We ran r2SCAN and HSE06 on La13Gd3O24 in C2, no. 5 (remark: signs depend on the cell's orientation) and found that its e14 is 0.00 C/m², its e16 is -0.01 C/m², its e21 is -0.04 C/m², its e22 is -0.05 C/m², its e23 is -0.07 C/m² and its e25 is 0.00 C/m².

We ran r²SCAN on B8O in Cm, no. 8 (remark: signs depend on the cell's orientation) and found that its e11 is 0.01 C/m², its e12 is 0.00 C/m², its e13 is -0.01 C/m², its e15 is 0.01 C/m², its e24 is 0.23 C/m² and its e26 is -0.07 C/m².

When LaTiNbO6 in C2, no. 5 is calculated with r²SCAN (remark: signs depend on the cell's orientation), the e34 is 0.10 C/m² and the e36 is 0.15 C/m².

We ran r²SCAN on Ba2TiOF6 in Cc (remark: signs depend on the cell's orientation) and found that its e31 is 0.17 C/m², its e32 is -0.04 C/m², its e33 is 0.63 C/m² and its e35 is -0.33 C/m².

When Cu2MgTiSe4 in I-42m, no. 121 is calculated with r²SCAN (remark: signs depend on the cell's orientation), the e14 is 0.00 C/m² and the e36 is -0.18 C/m².

When neodymium heptatantalate in P-6c2, no. 188 is calculated with r²SCAN (remark: signs depend on the cell's orientation), the e22 is 0.05 C/m².

When Zr3WN6 in Cmc2_1, no. 36 is calculated with r²SCAN (remark: signs depend on the cell's orientation), the e15 is 0.12 C/m², the e24 is 0.23 C/m², the e31 is 0.11 C/m², the e32 is -0.43 C/m² and the e33 is 0.70 C/m².

We ran r2SCAN+rVV10 and r2SCAN on Ag2IF·H2O in P2_1, no. 4 (remark: signs depend on the cell's orientation) and found that its e14 is -0.01 C/m², its e16 is 0.03 C/m², its e21 is 0.10 C/m², its e22 is 0.23 C/m², its e23 is 0.09 C/m² and its e25 is 0.00 C/m².